DFT results

Compound	Space group	Case	Method	Remark	Result
gamma-InSe	R3m	interstitial Si, in the growth that favours it most, with chemical potentials relative to the elements of 0 eV for Si	r²SCAN+rVV10 with HSE06 band edges	a lower state may be missing; an unsure finite-size correction; not checked against measurements	defect formation energy ΔHD,q (q = +3, EF = EV) 2.52 eV
an adlayer of N(CH3)2 on Co/Si-terminated CoSi(100)	-	1.17 nm² cell	optB88-vdW//rev-vdW-DF2	not checked against measurements	integral formation energy per adsorbate at 0.9 nm⁻² coverage, vs. CH4(g), NH3(g) and H2(g) 0.69 eV; integral formation energy per adsorbate at 1.7 nm⁻² coverage, vs. CH4(g), NH3(g) and H2(g) 0.70 eV; integral formation energy per adsorbate at 2.6 nm⁻² coverage, vs. CH4(g), NH3(g) and H2(g) 0.75 eV; integral formation energy per adsorbate at 3.4 nm⁻² coverage, vs. CH4(g), NH3(g) and H2(g) 0.81 eV; integral formation energy per adsorbate at 4.3 nm⁻² coverage, vs. CH4(g), NH3(g) and H2(g) 0.91 eV; integral formation energy per adsorbate at 5.1 nm⁻² coverage, vs. CH4(g), NH3(g) and H2(g) 1.18 eV
HfO2 (amorphous) contacted on both sides by TiN(001)	-	Ti atom (bonded to 5 N at 2.03 to 2.14 Å; 2.1 Å from the defect's centre; in the electrode's outer plane) at an O vacancy (2.0 Å into the amorphous HfO2 from the electrode's outer plane) in a stack	PBEsol ΔSCF on r²SCAN geometries	atoms' shifts narrowly missed their lab check; one small model of the interface; the stack has a lower, rebuilt form	XPS binding energy of Ti 2p3/2 with respect to the Fermi level, calibrated to a single experimental line 455.21 eV; Ti 2p core-level shift relative to the mean binding energy inside the defect-free electrode -0.40 eV; Ti 2p core-level shift in the initial-state approximation, relative to the average for atoms inside the electrode in the absence of the defect -0.51 eV; ΔEB(Ti 2p), final-state component, with zero at the mean line inside the electrode of the defect-free stack 0.11 eV
phosphorus-doped oxide (PSG) with 1 P per 8 Si (Si32P4O74 cell)	-	reaction Si-O + H2 → Si-H + H-O of one molecule with one Si-O bond, one site chosen for a low-lying TS, d(Si–O) = 1.63 Å, ∠Si–O–Si = 132°, 4 O on the attacked Si, 2 Si on the leaving O	r²SCAN+rVV10	not checked against measurements; the glass is a bond-switching model	insertion energy of the intact molecule from the gas phase to a site beside the bond in the empty glass -0.15 eV